Simulation summary

* a-SiO₂ (4.1 OH/nm²), band of the bend of OH bonded to Si (the highest in wavenumber of 3 such; one mode per cell) at the reacting site before the step O-H* + Si(nPr)(OMe)3 → O-Si(OMe)3* + C3H8, cell area 1.5 nm²: PBEsol (remark: not checked against measurements; one small patch, and a learned potential made the glass) out-of-plane IR intensity per cell 21 km/mol